| Compound | Symmetry | Method | Density ρ [g/cm3] | Formation energy ΔEcp relative to the most competing phases [meV per atom] | Cohesive energy (E_coh) [eV per atom] | DOS(EF) [per eV per atom] |
|---|---|---|---|---|---|---|
| PtLu2C | Cmcm | r²SCAN+rVV10 | 13.28 | 120 | 6.58 | 0.30 |